Within MS-B86bl, Fe$_2$Te$_3$ (space group No. 148) (remark: doubtful: it includes the strain energy of another functional's geometry) is found to have a formation enthalpy of -0.07 eV per atom.

PbSnSSe (space group No. 25) was studied in r2SCAN+rVV10, where its computed E$_g$^dir equals 0.911 eV.